Calculated properties

compound	space group	case	method	remark	electron effective mass [electron masses]	observed
lithium niobate-type magnesium titanate	-	under uniaxial strain of +2.25% in the [1-100] direction	r2SCAN+rVV10	doubtful	1.89	-
Ag2ZnSnS3Te	Cm	-	DFT (r2SCAN)	-	0.11	-
YLuAl2O6	P-3m1	+1% uniaxial strain along [1-100]	TASK	-	0.43	-
CuAlS2 (copper aluminum disulfide)	R-3m, rhombohedral	-	PBEsol+U	-	0.40	CuAlS2 (I-42d): electron mass = 0.12 m_e (single crystal, exciton reflectivity analysis)
Ga3Al2P4As	R3m, rhombohedral	-	DFT (r2SCAN)	-	0.36	-
CsHF2	P63/mmc	-	DFT (r2SCAN)	-	0.58	-
Al2AsSb	R3m, rhombohedral	-	DFT (r2SCAN)	doubtful	0.14	-
SiCl4 (silicon tetrachloride)	C2/c, monoclinic	-	rev-vdW-DF2	-	0.67	-
N2O	Pnma	+3.38% shear strain between [001] and [100]	GLLB-SC	doubtful: the result may have an error that comes from the set-up or the analysis	6.16	-
Ag3TlZrS4 (silver thallium zirconium sulfide)	P-43m, cubic	under biaxial strain of +1% in the (001) plane	rMGGAC	-	0.70	-
C5H5NO3S	P21/c	at 3 GPa	HSE03	-	1.72	-
Na2Cr2O7	C2/m	-	DFT (r2SCAN)	doubtful	4.02	-
Au2I4BrCl	Pm, monoclinic	-	DFT (r2SCAN)	-	1.59	-
Zn2SiO4 (zinc silicate)	I4/mmm, tetragonal	-	TM	-	0.30	-
W3MoS8 (tungsten molybdenum sulfide)	Imm2, orthorhombic	-3% (010) biaxial strain, out-of-plane dimension fixed	r2SCAN+D3(BJ)	doubtful	0.48	-
C8H18N2Te4	C2/m, monoclinic	under an applied pressure of 2 GPa	HSE06+D3(BJ)	-	1.09	-